Simulation summary

r2SCAN predicts that HfNi₃Si₄ (space group Pm, monoclinic) has a density of states within about 0.2 eV of the Fermi level of 0.372 states/eV per atom. r2SCAN gives Rh₅Ge (space group C2/m, monoclinic) (+1.5% biaxial strain parallel to (001)) a density of states within about 0.2 eV of the Fermi level of 1.155 states/eV per atom, an energy relative to the unstrained cell of 8.723 meV/atom and a mean in-plane stress, positive in tension of 6.495 GPa. PBEsol gives Ni₂Ag₂In₅Bi (space group P3m1, trigonal) (ε_biax = +3% in the (0001) plane, all other strains zero) a density of states within about 0.2 eV of the Fermi level of 0.491 states/eV per atom, an energy relative to the unstrained cell of 19.65 meV/atom and a mean in-plane stress, positive in tension of 4.660 GPa. optB88-vdW+U predicts that T′-phase La₂CuO₄ (+0.8% biaxial strain parallel to (100)) has a density of states within about 0.2 eV of the Fermi level of 0.213 states/eV per atom. optB88-vdW predicts that FeV₂S₆ (space group C2/m, monoclinic) (+2% strain applied along the [010] axis) has a density of states within about 0.2 eV of the Fermi level of 0.412 states/eV per atom. PBEsol+SOC gives Cr₂Os (space group Fd3̄m, cubic) a density of states within about 0.2 eV of the Fermi level of 0.814 states/eV per atom. HSE06 predicts that EuCa₆ (space group R3̄, rhombohedral) has a density of states within about 0.2 eV of the Fermi level of 0.993 states/eV per atom, a spin polarisation near the Fermi level of 15.37 % and a largest spin moment on one atom of 7.332 μB. optPBE-vdW predicts that Bi₂Te₃ (space group C2/m, monoclinic) has a density of states within about 0.2 eV of the Fermi level of 0.063 states/eV per atom. vdW-DF-cx gives Nb₂ZrSeTe₅ (space group P3m1, trigonal) (-2.4% biaxial strain parallel to (0001)) a density of states within about 0.2 eV of the Fermi level of 0.681 states/eV per atom. HSE03 gives Al₂GaP₂As (space group I4mm, tetragonal) (+1.5% biaxial strain parallel to (110)) a density of states within about 0.2 eV of the Fermi level of 0.351 states/eV per atom. MS2 predicts that rock-salt CdO has a density of states within about 0.2 eV of the Fermi level of 0.230 states/eV per atom and a mean Fermi velocity of 2.211 10⁵ m/s. mBEEF predicts that PuOs2Sn2 (space group I4/mmm) has a density of states within about 0.2 eV of the Fermi level of 1.647 states/eV per atom, a spin polarisation near the Fermi level of 55.64 % and a largest spin moment on one atom of 5.449 μB. AM05 predicts that B2 RhAl (-0.75% biaxial strain parallel to (001)) has a density of states within about 0.2 eV of the Fermi level of 0.299 states/eV per atom, a mean Fermi velocity of 5.356 10⁵ m/s, an energy relative to the unstrained cell of 1.756 meV/atom and a mean in-plane stress, positive in tension of -2.675 GPa. HSE03 predicts that BaCdCu₂P₂ (space group P3̄m1, trigonal) (lattice parameters set to BaMgCu₂P₂ values) has a density of states within about 0.2 eV of the Fermi level of 0.046 states/eV per atom. PBEsol predicts that TiW₇ (space group P4/mmm, tetragonal) has a density of states within about 0.2 eV of the Fermi level of 0.386 states/eV per atom. HSE06 predicts that PbZn2SnSe4 (space group Pmmm) (on the lattice of PbZn2SnS4) has a density of states within about 0.2 eV of the Fermi level of 0.142 states/eV per atom.